[r2SCAN+U+rVV10] NaTiI4 in P2/m: E_vac − E_CBM (monolayer) = 4.62 eV, single-layer total magnetization = 1 μB per formula unit, overall nucleus-to-nucleus thickness of the 2D sheet = 3.35 Å, stacking period per layer in the parent crystal = 6.74 Å, closest atomic contact between neighboring layers = 4.07 Å
[r2SCAN+rVV10] PbSnI4 in C2/m: E_vac − E_CBM (monolayer) = 3.68 eV, overall nucleus-to-nucleus thickness of the 2D sheet = 3.77 Å, relaxation strain of the exfoliated layer = 0.0 %, stacking period per layer in the parent crystal = 7.05 Å, closest atomic contact between neighboring layers = 4.18 Å
[r2SCAN+rVV10] AgPaCl6 in C2/m: E_vac − E_CBM (monolayer) = 5.41 eV, overall nucleus-to-nucleus thickness of the 2D sheet = 3.70 Å, stacking period per layer in the parent crystal = 5.51 Å, closest atomic contact between neighboring layers = 3.67 Å
[r2SCAN+rVV10] PSe2 in C2/m: E_vac − E_CBM (monolayer) = 4.04 eV, overall nucleus-to-nucleus thickness of the 2D sheet = 2.95 Å, stacking period per layer in the parent crystal = 4.99 Å, closest atomic contact between neighboring layers = 3.35 Å
[r2SCAN+rVV10] ZrSnF6 in P2/c: E_vac − E_CBM (monolayer) = 1.92 eV, overall nucleus-to-nucleus thickness of the 2D sheet = 4.50 Å, stacking period per layer in the parent crystal = 5.13 Å, closest atomic contact between neighboring layers = 2.82 Å
[r2SCAN+rVV10] CaAgSeI in R-3m: E_vac − E_CBM (monolayer) = 4.22 eV, overall nucleus-to-nucleus thickness of the 2D sheet = 10.65 Å, relaxation strain of the exfoliated layer = 0.0 %, stacking period per layer in the parent crystal = 14.13 Å, closest atomic contact between neighboring layers = 4.29 Å
[r2SCAN+U+rVV10] MnH10C8O12 in P-1: E_vac − E_CBM (monolayer) = 2.15 eV, single-layer total magnetization = 5 μB per formula unit, overall nucleus-to-nucleus thickness of the 2D sheet = 5.00 Å, stacking period per layer in the parent crystal = 2.97 Å, closest atomic contact between neighboring layers = 1.67 Å
[r2SCAN+rVV10] Tl(IO3)3 (thallic iodate) in R-3: E_vac − E_CBM (monolayer) = 4.14 eV, overall nucleus-to-nucleus thickness of the 2D sheet = 3.23 Å, relaxation strain of the exfoliated layer = 0.5 %, stacking period per layer in the parent crystal = 4.72 Å, closest atomic contact between neighboring layers = 2.79 Å
[r2SCAN+rVV10] ordered ZrTe0.5S1.5 in C2/m: E_vac − E_CBM (monolayer) = 5.09 eV, overall nucleus-to-nucleus thickness of the 2D sheet = 3.96 Å, relaxation strain of the exfoliated layer = 0.0 %, stacking period per layer in the parent crystal = 6.29 Å, closest atomic contact between neighboring layers = 3.70 Å
[r2SCAN+rVV10] TiSnF6 in P2/c: E_vac − E_CBM (monolayer) = 4.16 eV, overall nucleus-to-nucleus thickness of the 2D sheet = 3.58 Å, stacking period per layer in the parent crystal = 5.42 Å, closest atomic contact between neighboring layers = 2.78 Å
[r2SCAN+rVV10] Bi3O2Se3 in I4/mmm: E_vac − E_CBM (monolayer) = 4.30 eV, overall nucleus-to-nucleus thickness of the 2D sheet = 19.62 Å, relaxation strain of the exfoliated layer = -0.3 %, stacking period per layer in the parent crystal = 22.37 Å, closest atomic contact between neighboring layers = 3.47 Å
[r2SCAN+rVV10] Y2CI2 in P-3m1: E_vac − E_CBM (monolayer) = 4.53 eV, overall nucleus-to-nucleus thickness of the 2D sheet = 6.93 Å, relaxation strain of the exfoliated layer = 0.0 %, stacking period per layer in the parent crystal = 10.47 Å, closest atomic contact between neighboring layers = 4.18 Å
[r2SCAN+rVV10] ZnPSeS2 in C2/m: E_vac − E_CBM (monolayer) = 3.70 eV, overall nucleus-to-nucleus thickness of the 2D sheet = 3.44 Å, relaxation strain of the exfoliated layer = 0.0 %, stacking period per layer in the parent crystal = 6.62 Å, closest atomic contact between neighboring layers = 3.82 Å
[r2SCAN+rVV10] Cu2SnTe2 in C2/c: E_vac − E_CBM (monolayer) = 3.68 eV, overall nucleus-to-nucleus thickness of the 2D sheet = 3.41 Å, stacking period per layer in the parent crystal = 6.51 Å, closest atomic contact between neighboring layers = 3.42 Å
[r2SCAN+rVV10] C14H10CdO6 in P2/c: E_vac − E_CBM (monolayer) = 1.74 eV, overall nucleus-to-nucleus thickness of the 2D sheet = 8.13 Å, stacking period per layer in the parent crystal = 6.39 Å, closest atomic contact between neighboring layers = 1.71 Å
[r2SCAN+rVV10] C6H7ClCoN2O3 in P21/c: E_vac − E_CBM (monolayer) = 4.20 eV, overall nucleus-to-nucleus thickness of the 2D sheet = 6.87 Å, stacking period per layer in the parent crystal = 5.89 Å, closest atomic contact between neighboring layers = 2.03 Å
[r2SCAN+rVV10] HfSnO3 in R-3: E_vac − E_CBM (monolayer) = 1.97 eV, overall nucleus-to-nucleus thickness of the 2D sheet = 4.40 Å, relaxation strain of the exfoliated layer = 0.0 %, stacking period per layer in the parent crystal = 6.79 Å, closest atomic contact between neighboring layers = 3.92 Å
[r2SCAN+U+rVV10] Mg3MnI8 in R-3m: E_vac − E_CBM (monolayer) = 2.91 eV, overall nucleus-to-nucleus thickness of the 2D sheet = 3.34 Å, relaxation strain of the exfoliated layer = 0.0 %, stacking period per layer in the parent crystal = 6.89 Å, closest atomic contact between neighboring layers = 4.29 Å
[r2SCAN+rVV10] SbP2O6F2 in P-3: E_vac − E_CBM (monolayer) = 5.55 eV, single-layer total magnetization = 1 μB per formula unit, overall nucleus-to-nucleus thickness of the 2D sheet = 6.39 Å, relaxation strain of the exfoliated layer = -0.3 %, stacking period per layer in the parent crystal = 6.80 Å, closest atomic contact between neighboring layers = 2.95 Å
[r2SCAN+rVV10] UO2Cl in Cmcm: E_vac − E_CBM (monolayer) = 5.82 eV, overall nucleus-to-nucleus thickness of the 2D sheet = 7.20 Å, stacking period per layer in the parent crystal = 9.39 Å, closest atomic contact between neighboring layers = 3.61 Å
[r2SCAN+rVV10] HfZr2Se6 in P-31m: E_vac − E_CBM (monolayer) = 5.10 eV, overall nucleus-to-nucleus thickness of the 2D sheet = 3.13 Å, relaxation strain of the exfoliated layer = 0.0 %, stacking period per layer in the parent crystal = 6.19 Å, closest atomic contact between neighboring layers = 3.75 Å
[r2SCAN+rVV10] Mn2HfSe6 in C2/m: E_vac − E_CBM (monolayer) = 5.12 eV, overall nucleus-to-nucleus thickness of the 2D sheet = 3.13 Å, stacking period per layer in the parent crystal = 6.03 Å, closest atomic contact between neighboring layers = 3.66 Å